First-principles data

Q: What does r2SCAN+rVV10 and r2SCAN give for BaAu2SnSe4 (I222, orthorhombic)?
A: The wavenumber of the most intense infrared band is 213 cm^-1, the IR intensity of the most intense mode is 217 km/mol, the combined IR intensity of all vibrational modes is 852 km/mol and the max. polar LO freq. is 241 cm^-1.

Task: estimate the r2SCAN+rVV10 and r2SCAN result for CaYAsSe (R3m, rhombohedral).
Answer: wavenumber of the most intense infrared band 187 cm^-1, IR intensity of the most intense mode 941 km/mol, combined IR intensity of all vibrational modes 1631 km/mol and max. polar LO freq. 265 cm^-1

Task: estimate the r2SCAN result for Sr2NbWN5 (Cmc21, orthorhombic).
Answer: wavenumber of the most intense infrared band 702 cm^-1, IR intensity of the most intense mode 2511 km/mol, combined IR intensity of all vibrational modes 12068 km/mol and max. polar LO freq. 951 cm^-1

Q: What does r2SCAN give for neodymium triperchlorate (P63/m, hexagonal)?
A: The wavenumber of the most intense infrared band is 1053 cm^-1, the IR intensity of the most intense mode is 3396 km/mol, the combined IR intensity of all vibrational modes is 9416 km/mol and the max. polar LO freq. is 1297 cm^-1.

Task: estimate the r2SCAN result for lanthanum tungsten nitride (R3c, rhombohedral).
Answer: wavenumber of the most intense infrared band 257 cm^-1, IR intensity of the most intense mode 7859 km/mol, combined IR intensity of all vibrational modes 16269 km/mol and max. polar LO freq. 825 cm^-1

Q: What does r2SCAN+rVV10 and r2SCAN give for KBiP2Se6 (P21, monoclinic)?
A: The wavenumber of the most intense infrared band is 511 cm^-1, the IR intensity of the most intense mode is 455 km/mol, the combined IR intensity of all vibrational modes is 2216 km/mol and the max. polar LO freq. is 524 cm^-1.

Task: estimate the r2SCAN and HSE06 result for Sr2CuGe2O7 (P-421m, tetragonal).
Answer: wavenumber of the most intense infrared band 706 cm^-1, IR intensity of the most intense mode 1840 km/mol, combined IR intensity of all vibrational modes 6888 km/mol and max. polar LO freq. 849 cm^-1

Q: What does r2SCAN give for YSiBO5 (P31)?
A: The wavenumber of the most intense infrared band is 882 cm^-1, the IR intensity of the most intense mode is 1575 km/mol, the combined IR intensity of all vibrational modes is 6922 km/mol and the max. polar LO freq. is 1170 cm^-1.

Q: What does r2SCAN+U and HSE06 give for iron orthotantalate (C2/m, monoclinic)?
A: The wavenumber of the most intense infrared band is 466 cm^-1, the IR intensity of the most intense mode is 1721 km/mol, the combined IR intensity of all vibrational modes is 8243 km/mol and the max. polar LO freq. is 1013 cm^-1.

Task: estimate the r2SCAN result for antifluorite Li2S (Fm-3m).
Answer: wavenumber of the most intense infrared band 333 cm^-1, IR intensity of the most intense mode 1085 km/mol, combined IR intensity of all vibrational modes 1085 km/mol and max. polar LO freq. 469 cm^-1

Q: What does r2SCAN give for K2Cu2GeS4 (P2/c, monoclinic)?
A: The wavenumber of the most intense infrared band is 366 cm^-1, the IR intensity of the most intense mode is 447 km/mol, the combined IR intensity of all vibrational modes is 1817 km/mol and the max. polar LO freq. is 397 cm^-1.

Q: What does r2SCAN give for samarium monoaluminate perovskite?
A: The wavenumber of the most intense infrared band is 434 cm^-1, the IR intensity of the most intense mode is 798 km/mol, the combined IR intensity of all vibrational modes is 4320 km/mol and the max. polar LO freq. is 754 cm^-1.

Q: What does r2SCAN+U and HSE06 give for Sr6MnIn(BO3)6 (P-1, triclinic)?
A: The wavenumber of the most intense infrared band is 1176 cm^-1, the IR intensity of the most intense mode is 7064 km/mol, the combined IR intensity of all vibrational modes is 24288 km/mol and the max. polar LO freq. is 1368 cm^-1.

Task: estimate the r2SCAN+rVV10 and r2SCAN result for HfTiS6 (Pm).
Answer: wavenumber of the most intense infrared band 263 cm^-1, IR intensity of the most intense mode 1048 km/mol, combined IR intensity of all vibrational modes 2125 km/mol and max. polar LO freq. 575 cm^-1

Task: estimate the r2SCAN and HSE06 result for Zn2MnWN4 (I-42m).
Answer: wavenumber of the most intense infrared band 699 cm^-1, IR intensity of the most intense mode 4051 km/mol, combined IR intensity of all vibrational modes 8415 km/mol and max. polar LO freq. 820 cm^-1

Task: estimate the r2SCAN result for Mg2TaN3 (C2/m, monoclinic).
Answer: wavenumber of the most intense infrared band 283 cm^-1, IR intensity of the most intense mode 1964 km/mol, combined IR intensity of all vibrational modes 10878 km/mol and max. polar LO freq. 734 cm^-1